r2SCAN+SOC predicts that a neutral lanthanum vacancy defect in tetragonal Al4GaAg3La2 [No. 115] (supercell size: 30 atoms, reference: pure elements) (remark: doubtful: it includes the strain energy of another functional's geometry) has a defect formation energy of 4.27 eV.
r²SCAN predicts that palladium-site indium in L12 Pd3Fe [No. 221] (substituted fraction x = 1/24) has a substitution energy of -0.58 eV.